[HSE06] FeAg2SiS4 (Pc), FM configuration: largest spin moment on one atom = 3.459 μB
[PBEsol] Sr6SnSiO2 (P4/mmm): volume = 25.7 Å³/atom
[r²SCAN+rVV10] GaCsO2 (Fd-3m): volume = 18.4 Å³/atom
[SevenNet-0 (machine-learned potential)] Cd2Mg2S3Se (R-3m): formation energy = -0.93 eV/atom
[PBEsol] BaLa4Y4 (I4/mmm): density = 5.679 g/cm³, mean distance to the nearest neighbour = 3.547 Å, lattice constant a = 10.88 Å, lattice constant c = 5.176 Å, mean distance from the La site to its 12 nearest neighbours = 3.618 Å
[PBEsol] Fe2Si (P-3m1): net magnetic moment = 0.67 μB/atom
[PBEsol] Nb5CN4 (R-3m), at 5 GPa: density of states within about 0.2 eV of the Fermi level = 0.424 states/eV per atom
[MACE-MPA-0 (machine-learned potential)] SnZn2Ni4Fe (P4/mmm) (remark: not the ground state; doubtful: it relaxed to a cell whose proportions differ from the given one's by over 8%; without LO-TO splitting): highest zone-center phonon frequency = 228 cm-1
[MACE-MPA-0 (machine-learned potential)] Cd2Nb2O7 (C2/m): bulk modulus = 71 GPa
[r²SCAN] GaHf2C (R3m), P = 2 GPa: volume = 16.0 Å³/atom
[HSE06] AgCu5Sn2 (Pmm2): density of states within about 0.2 eV of the Fermi level = 0.197 states/eV per atom
[HSE06+D3(BJ)] C12H6S6 (C2/c), with the lattice vectors of C12H6Se6: calculated smallest direct gap = 1.875 eV
[r²SCAN] PtSi2 (Pnnm), on the lattice of PtGe2: mean distance to the nearest neighbour = 2.481 Å, mean distance from the Si site to its 4 nearest neighbours = 2.519 Å
[r²SCAN] Sr6N2BiAs (Fm-3m), with the lattice vectors of Sr6N2BiSb: mean distance to the nearest neighbour = 2.822 Å, mean distance from the As site to its 12 nearest neighbours = 3.685 Å
[r²SCAN] MgHg3CdSe5 (Imm2), P = 1.5 GPa: onset of strong absorption (10 per μm) = 2.036 eV, reflectance at 589 nm = 27.14 %, refractive index at 589 nm = 3.075, refractive index at 193 nm = 2.001, extinction coefficient at 193 nm = 1.535
[r²SCAN-L] PdCu2Al3 (P4/mmm), -0.8% biaxial strain in the (001) plane: volume = 13.4 Å³/atom
[v2-sregTM] Au2ZnO4 (Fd-3m) (remark: doubtful: a missing or small moment may come from starting with too little spin, or none): density of states within about 0.4 eV of the Fermi level = 1.056 states/eV per atom
[MS-B86bl] PtNiCo8Ir2 (C2) (remark: doubtful: it includes the strain energy of another functional's geometry): formation energy = 0.00 eV/atom
[HSE06] TlAuI4 (C2/m): onset of strong absorption (10 per μm) = 1.992 eV, reflectance at 589 nm = 24.20 %, refractive index at 589 nm = 2.705, extinction coefficient at 589 nm = 0.740, refractive index at 193 nm = 1.288, extinction coefficient at 193 nm = 1.322
[PBEsol] U2Co3Al (P63/mmc): lowest optical phonon at the zone centre (negative if imaginary) = 19.11 cm⁻¹
[CHGNet 0.3.0 (machine-learned potential)] Ni3CoMgO8 (R-3m): elastic constant C44 = 24.37 GPa, Poisson's ratio (Hill average) = 0.282, longitudinal speed of sound in a polycrystal = 5.236 km/s, transverse speed of sound in a polycrystal = 2.883 km/s, elastic Debye temperature = 433.8 K
[HSE06+D3] Pt2SnS2Se4 (Cm): calculated smallest direct gap = 1.699 eV
[r²SCAN] Cr3HfC2N2 (C2/m): density = 8.655 g/cm³, mean distance to the nearest neighbour = 2.046 Å, lattice constant a = 11.56 Å, lattice constant b = 2.867 Å, lattice constant c = 4.911 Å, β of the conventional cell = 114.3 °
[rVV10] C3H5N3O8 (Cmc2_1), P = 4 GPa (remark: without LO-TO splitting): highest zone-center phonon frequency = 3144 cm-1
[MACE-MPA-0 (machine-learned potential)] L12 PtNi3 (Pm-3m), +1% biaxial strain in the (111) plane: energy relative to the unstrained cell = 3.020 meV/atom, mean in-plane stress, positive in tension = 3.873 GPa
[r²SCAN+rVV10] RuCr2 (P-3m1) (remark: doubtful): volume = 13.0 Å³/atom
[DD-PBE0+SOC] YCuSnS3 (P21/m): calculated smallest direct gap = 2.285 eV
[r²SCANh] C4F6 (R-3m), at 3 GPa: calculated band gap = 7.19 eV
[PBEsol+D3(BJ)] LuI3 (P63/m): calculated smallest direct gap = 2.319 eV; vs lab value: LuI3 (R-3): band gap = 4.2 eV
[HSE06] chalcopyrite-type CuPN2: calculated smallest direct gap = 3.756 eV
[PBEsol] Na2US3 (C2/m): net magnetic moment = 0.33 μB/atom
[HSE06@PBE] BaPbSn2O6 (Pmm2), -3% biaxial strain in the (010) plane: calculated band gap = 3.00 eV